Computed values

PET-OMat-S (machine-learned potential) run on RuCu (Pm-3m) finished: incompressibility = 210 GPa
PBEsol run on ordered Ru2Ge0.5Si0.5 (No. 187), at 2 GPa finished: cell volume per atom = 13.3 A^3/atom